{"compound": "hafnium zirconate", "space_group": "Pc, no. 7", "system": "tungsten–aluminum complex (WHf–AlZr), polar orthorhombic phase, Hf and Zr in alternate (001) planes, charge 0, spin 1/2, about C1 symmetry, nucleus: O with 1 W at 1.97 Å, 1 Hf at 2.19 Å and 1 Zr at 2.26 Å, 1.97 Å from the atom with the most spin", "method": "DFT-HSE06", "isotropic ¹⁷O hyperfine constant A_iso [MHz]": 0.95, "¹⁷O anisotropic hfi parameter (A∥ − a)/2 [MHz]": -5.76, "¹⁷O quadrupolar coupling constant CQ [MHz]": 3.03, "EFG asymmetry parameter η": 0.72, "Voronoi spin population of the atom [electrons]": 0.041, "p-orbital spin population in the atom's PAW sphere [electrons]": 0.011}
{"compound": "reaction of SiI3CH3 with HI to form SiI4 and CH4 in the gas phase", "method": "r2SCAN-D4//ωB97X-D3(BJ)", "heat of reaction ΔH at 298 K [kJ/mol]": -58.4}
{"compound": "otherwise H-passivated Si(001)-2×1 surface with rebonded SB steps", "system": "reaction SbH3(g) → SbH2* + H* (dissociative adsorption) at the two atoms of the upper terrace's last dimer (bare Si and bare Si), 4.73 nm² surface cell", "method": "rev-vdW-DF2//r2SCAN+rVV10", "remark": "r2SCAN+rVV10 missed its lab check on barriers; a barrierless path may exist; a lower path may exist", "activation energy with respect to the adsorbed reactant [eV]": 0.11, "transition-state energy relative to the separated reactants [eV]": -0.25, "reverse barrier [eV]": 2.17, "overall kinetic barrier (largest cumulative energy climb between any state and a later one) [eV]": 0.11}
{"compound": "transition state of the gas-phase abstraction SiH(N(CH3)2)3 + CH3 → Si(N(CH3)2)3 + CH4", "system": "doublet PES", "method": "ωB97X-D3(BJ)", "length of the breaking Si–H bond [angstrom]": 1.64, "Mayer bond order (MBO) of the Si–H bond being broken": 0.69, "length of the forming C–H bond [angstrom]": 1.54, "Mayer bond order between the bond-forming C and H atoms": 0.35}